a regular C-O bond near the interface of SiO2 on 4H-SiC(1-100), 0.4 Å into the amorphous SiO2 from interface 1, total charge 0, reaction: C-O + H2O → C-OH + H-O by RPBE (remark: one path at one site in one model; may include a change elsewhere in the stack; the products have a lower arrangement; not checked against measurements) -> reverse barrier 1.32 eV
reaction CH<sub>3</sub>CH<sub>2</sub>OH* → CH<sub>3</sub>CH<sub>2</sub>O* + H* on Ru(0001) precovered with 1.3 DMBD per nm², 1.59 nm² cell, dmbd: 2,3-dimethylbutadiene by harmonic transition-state theory on optB88-vdW//rev-vdW-DF2 (remark: the same calculation in rev-vdW-DF2 missed its lab check on clean surfaces' barriers; any barrier to entering the layer is left out) -> log10 of the probability of reaction per impinging gas molecule at 300 °C, provided the layer does not block it -1.5